Calculated properties

formula; symmetry; case; functional; remark; net magnetization [μB per atom]
F6FeNi; R-3, rhombohedral; -; DFT (LDA); -; 0.25
Mn2S4Sn; Cmmm, orthorhombic; strained +2.25% in shear between [010] and [100]; DFT-PBEsol; -; 0.00
CoGeIrMn; F-43m, cubic; pressurized to 12 GPa; DFT-r2SCAN; -; 1.25
AuCrO2; P63/mmc, hexagonal; -; LDA+U; not the ground state; 0.75